DFT results

clean GaN(10-10), N atom (bonded to 2 C and Si, and to Ga of the surface) of intact adsorbed SiMe3(NMe2), θ = 1.01 nm⁻²
functional: r²SCAN+rVV10
remark: at best metastable, as a reacted form is lower
d_N-C: 1.49 Å
d_N-Si: 1.85 Å
distance from adsorbate N to the bonded surface Ga atom: 2.11 Å
height relative to the topmost heavy atom of the surface before adsorption: 2.1 Å